First-principles data

monoclinic CuGa2InO4 [C2/m, monoclinic]
functional: DFT-LDA
density of states N(E) averaged over approximately EF ± 0.4 eV: 0.113 states/eV per atom

Yb2InGe2 [P4/mbm], Ag substituting for In, 1 in 6
functional: r2SCAN meta-GGA
remark: doubtful: two programs disagree under PBEsol
density of states N(E) averaged over approximately EF ± 0.4 eV: 4.618 states/eV per atom

hexagonal BaCuSn [P-6m2, hexagonal]
functional: BEEF-vdW
density of states N(E) averaged over approximately EF ± 0.4 eV: 0.713 states/eV per atom

cubic LaRhSi [P2_13, cubic], Ge_Si center, substitution level 1/8
functional: HSE06 hybrid DFT
density of states N(E) averaged over approximately EF ± 0.4 eV: 0.311 states/eV per atom

orthorhombic Ag2Al5Sr [Immm, orthorhombic]
functional: vdW-DF3-opt2
density of states N(E) averaged over approximately EF ± 0.4 eV: 0.306 states/eV per atom

CaRu6P4 [P-6m2], neutral Ru vacancy (4-fold site), 33-atom cell
functional: LAK
remark: doubtful: the average over energy may be far from the value at the Fermi level itself, and can even change the other way
density of states N(E) averaged over approximately EF ± 0.4 eV: 0.493 states/eV per atom

tetragonal AlPt2Ti [P4/mmm, tetragonal], V_Ti⁰ center, 48-atom supercell at -1% (001) epitaxial strain
functional: r2SCAN meta-GGA
density of states N(E) averaged over approximately EF ± 0.4 eV: 0.569 states/eV per atom

tetragonal BaCo2P4 [I4/mmm, tetragonal], Fe_Co center, substitution level 1/8
functional: HSE06 hybrid DFT
density of states N(E) averaged over approximately EF ± 0.4 eV: 0.324 states/eV per atom

orthorhombic AuGaSnZr [Pmmm, orthorhombic], Ga_Au⁰ center, 32-atom host supercell
functional: r²SCAN+SOC
density of states N(E) averaged over approximately EF ± 0.4 eV: 0.396 states/eV per atom

tetragonal In6ScY [P4/mmm, tetragonal], Pb_In center (next to 8 In and 4 Y), substitution level 1/24
functional: DFT (PBEsol)
density of states N(E) averaged over approximately EF ± 0.4 eV: 0.424 states/eV per atom

trigonal C4SiTaZr2 [P3m1, trigonal], P_Si center, substitution level 1/4
functional: HSE06 hybrid DFT
density of states N(E) averaged over approximately EF ± 0.4 eV: 0.290 states/eV per atom

monoclinic CoFe4Mn3 [C2/m, monoclinic], V_Mn⁰ center (next to 4 Fe and 4 Mn), 32-atom host supercell
functional: r2SCAN meta-GGA
remark: doubtful: the cell may not be fully relaxed
density of states N(E) averaged over approximately EF ± 0.4 eV: 0.787 states/eV per atom
spin polarization ratio near the Fermi energy: -48.42 %
total magnetic moment per cell: 88.73 μB
maximum local spin moment: 3.659 μB

tetragonal FeGeNi6 [P4/mmm, tetragonal], V_Ge⁰ center, 32-atom host supercell
functional: DFT-LDA
density of states N(E) averaged over approximately EF ± 0.4 eV: 0.886 states/eV per atom
spin polarization ratio near the Fermi energy: -41.01 %
total magnetic moment per cell: 23.19 μB
maximum local spin moment: 3.025 μB

Nb2NiS4Se2, atomically thin sheet
functional: HSE06 hybrid DFT
density of states N(E) averaged over approximately EF ± 0.4 eV: 0.118 states/eV per atom

cubic AlCuIrPt [F-43m, cubic], V_Ir⁰ center, 32-atom host supercell
functional: rev-vdW-DF2
density of states N(E) averaged over approximately EF ± 0.4 eV: 0.412 states/eV per atom

Mo4C3Si [Pmm2], neutral Si-on-C antisite (site 3 of 3), 32-atom cell
functional: r2SCAN meta-GGA
density of states N(E) averaged over approximately EF ± 0.4 eV: 0.356 states/eV per atom

hexagonal CSb3Zr5 [P6_3/mcm, hexagonal]
functional: DFT (PBEsol)
density of states N(E) averaged over approximately EF ± 0.4 eV: 0.535 states/eV per atom

triclinic S2Se2SnTi [P-1, triclinic]
functional: r²SCAN+D3(BJ)
density of states N(E) averaged over approximately EF ± 0.4 eV: 0.194 states/eV per atom

hexagonal AgAs2AuBa2 [P-6m2, hexagonal], V_Au⁰ center, 24-atom host supercell
functional: DFT-LDA
density of states N(E) averaged over approximately EF ± 0.4 eV: 0.215 states/eV per atom

orthorhombic Co4Ge2Si2Zr3 [Immm, orthorhombic], V_Si⁰ center, 33-atom host supercell
functional: DFT (PBEsol)
density of states N(E) averaged over approximately EF ± 0.4 eV: 0.739 states/eV per atom

monoclinic F5PdPt [C2/c, monoclinic], Pt_Pd⁰ center, 28-atom host supercell
functional: AM05
density of states N(E) averaged over approximately EF ± 0.4 eV: 0.449 states/eV per atom

orthorhombic Ir4Rh3 [Fmmm, orthorhombic]
functional: DFT (PBEsol)
density of states N(E) averaged over approximately EF ± 0.4 eV: 1.050 states/eV per atom

InNZr2 MAX phase, Pb_In center, substitution level 1/8
functional: DFT-LDA
density of states N(E) averaged over approximately EF ± 0.4 eV: 0.413 states/eV per atom

orthorhombic Au6InPd [Fmmm, orthorhombic]
functional: HSE06 hybrid DFT
density of states N(E) averaged over approximately EF ± 0.4 eV: 0.270 states/eV per atom

tetragonal InPt2ScSr [I-4m2, tetragonal], C_i⁰ center, 25-atom host supercell
functional: HSE06 hybrid DFT
density of states N(E) averaged over approximately EF ± 0.4 eV: 0.423 states/eV per atom

hexagonal GaNNb2 [P6_3/mmc, hexagonal], Nb_Ga⁰ center, 32-atom host supercell
functional: r2SCAN meta-GGA
remark: doubtful: it relaxed to a cell whose proportions differ from the given one's by over 8%
density of states N(E) averaged over approximately EF ± 0.4 eV: 0.420 states/eV per atom

monoclinic AlC4Zr6 [P2_1/m, monoclinic]
functional: r²SCAN+SOC
density of states N(E) averaged over approximately EF ± 0.4 eV: 0.339 states/eV per atom

orthorhombic AlAu [Pnma, orthorhombic]
functional: AM05
density of states N(E) averaged over approximately EF ± 0.4 eV: 0.236 states/eV per atom

Nb2PtGa3 [P63/mmc]
functional: MS0
density of states N(E) averaged over approximately EF ± 0.4 eV: 0.355 states/eV per atom

TiNi2Al [P63/mmc], neutral Ti vacancy, 32-atom cell
functional: HSE06 hybrid DFT
density of states N(E) averaged over approximately EF ± 0.4 eV: 0.526 states/eV per atom

VPd14Ga [P4/mmm]
functional: WC
density of states N(E) averaged over approximately EF ± 0.4 eV: 1.147 states/eV per atom

monoclinic Bi2Sc3Se [C2/m, monoclinic], Pb_Bi center (site 2 of 3), substitution level 1/12
functional: rev-vdW-DF2
density of states N(E) averaged over approximately EF ± 0.4 eV: 0.451 states/eV per atom